DFT results

SevenNet-0 (machine-learned potential) run on Cd4S3Se (space group C2/m) finished: volume = 21.6 Å³/atom
DD-PBE0 run on AlGaSb2O8 (space group Cm) finished: calculated band gap = 4.56 eV
DFT (LDA) run on Sn3Ge2 (space group I-4m2), neutral interstitial Sn, 30-atom cell, Sn-rich (remark: doubtful: it includes the strain energy of another functional's geometry) finished: formation energy = 2.10 eV
r2SCAN+rVV10 run on MnFePt4Ga2 (space group P4/mmm), substitutional Al impurity at the Fe site, 1 in 4 finished: density of states within about 0.4 eV of the Fermi level = 0.352 states/eV per atom, spin polarisation near the Fermi level = -31.69 %, net spin moment of the cell = 28.46 μB, largest spin moment on one atom = 4.097 μB
GAM run on K2H6CoP2O8 (space group C2/m) finished: calculated gap between filled and empty levels = 0.375 eV
DFT (r2SCAN) run on Fe4CoNi3B4 (space group Amm2) finished: density of states within about 0.4 eV of the Fermi level = 0.591 states/eV per atom, spin polarisation near the Fermi level = -48.78 %, largest spin moment on one atom = 2.425 μB
DFT (r2SCAN) run on fluorite-type PtAl2 (space group Fm-3m), (311) surface, 7.1 Å film finished: work function = 4.51 eV
SevenNet-l3i5+D3(BJ) (machine-learned potential) run on SiSSe (space group P2_1/c) finished: volume = 24.3 Å³/atom
HSE03 run on IrB2 (space group Pmmn) finished: density of states within about 0.2 eV of the Fermi level = 0.236 states/eV per atom
hybrid DFT (HSE06) run on In2Ga4Te5Se, neutral Te vacancy (site 5 of 5) in a sheet, 36-atom cell, from the pure elements finished: formation energy = 2.53 eV
r2SCAN+SOC run on Y2Cu3Al2 (space group C2/m) finished: formation energy = -0.37 eV/atom
DFT (PBEsol) run on LaCuIn (space group P31m), substitutional Mg impurity at the In site, 1 in 9 finished: density of states within about 0.4 eV of the Fermi level = 0.694 states/eV per atom
rVV10 run on ZrSSe (space group P6_3mc), neutral Se vacancy, 24-atom cell (remark: doubtful: the moment doesn't fit the electron count, so bands are partly filled on this k-mesh) finished: calculated gap between filled and empty levels = 0.000 eV
TM run on CuBSSe (space group I212121), Si substituting for B, 1 in 10 (remark: doubtful: it includes the strain energy of another functional's geometry) finished: substitution energy = 1.44 eV
AM05 run on HfZrSe2H4 (space group Pm) finished: energy of mixing from HfSeH2 and ZrSeH2 in the R3m structure = -0.402 meV/atom
HSE12s run on In2AlP3 (space group Cmc21), (010) surface, 10.5 Å film finished: calculated smallest direct gap = 2.086 eV
DFT (LDA) run on Sn5Ge2Si3 (space group Imm2), neutral Sn-on-Ge antisite (site 2 of 2), 30-atom cell, from the pure elements (remark: doubtful: it includes the strain energy of another functional's geometry) finished: formation energy = -0.19 eV
HISS run on CaLaPt4In2 (space group P-6m2), (11-20) surface plane, 9.2 Å film (remark: doubtful: it includes the strain energy of another functional's geometry) finished: surface energy = 1.13 J/m2
optB86b-vdW+U run on RhFeNi2O6 (space group R3), neutral Ni antisite on the Rh site, 40-atom cell (remark: doubtful) finished: net spin moment of the cell = 29 μB, largest spin moment on one atom = 4.111 μB
hybrid DFT (HSE06) run on Pb4S3Se (space group P2_1/m), (100) surface plane, 7.9 Å film finished: electron affinity = 3.12 eV
DFT (PBEsol) run on PtGaAl4 (space group I4_1/amd) finished: bulk modulus = 104 GPa
HISS run on Au3Ag3In2 (space group P3m1), (11-20) surface plane, 7.4 Å film finished: density of states within about 0.2 eV of the Fermi level = 0.244 states/eV per atom
B1WC run on CsAuZnSe2 (space group C2/m) finished: calculated widest gap near the Fermi level = 2.765 eV, calculated gap between filled and empty levels = 2.765 eV
TM run on CoCuAl6 (space group Pmmm), neutral Cu antisite on the Co site, 32-atom cell, from the pure elements (remark: doubtful: it includes the strain energy of another functional's geometry) finished: formation energy = 0.66 eV
DFT (PBEsol) run on Ti6FeIn2 (space group P-62m), substitutional Zr impurity at the Ti site (13-fold site), 1 in 18 finished: density of states within about 0.4 eV of the Fermi level = 1.206 states/eV per atom
DFT (r2SCAN) run on Ga4N3P, (11-20) film, about 8 Å thick (on the ordered crystal's own axes) finished: ionization potential = 4.98 eV
mTASK run on Y3Pt2Ga4 (space group C2/m) finished: density of states within about 0.2 eV of the Fermi level = 0.252 states/eV per atom
DFT (r2SCAN) run on Fe6Mn2Co (space group R-3) (remark: doubtful: the cell isn't fully relaxed) finished: density of states within about 0.4 eV of the Fermi level = 0.913 states/eV per atom, spin polarisation near the Fermi level = -25.89 %, largest spin moment on one atom = 3.159 μB, energy of mixing from Fe2Co and Fe2Mn in the P-3m1 structure = -8.863 meV/atom
r2SCAN+SOC run on RaAg2SnSe4 (space group I222), (100) surface plane, 10.5 Å film (remark: doubtful: it includes the strain energy of another functional's geometry) finished: surface energy = 0.38 J/m2
DFT (PBEsol) run on Ta4Pt4SiGe3 (space group Pm) finished: formation energy = -0.55 eV/atom
DFT (r2SCAN) run on VNi14Ge (space group P4/mmm), neutral O in an interstitial position, 32-atom cell finished: density of states within about 0.4 eV of the Fermi level = 0.985 states/eV per atom, spin polarisation near the Fermi level = -58.22 %, net spin moment of the cell = 12.57 μB, largest spin moment on one atom = 0.846 μB
hybrid DFT (HSE06) run on Sc2Cu2Zn3 (space group C2/m), (100) surface plane, 4.2 Å film finished: density of states within about 0.2 eV of the Fermi level = 0.556 states/eV per atom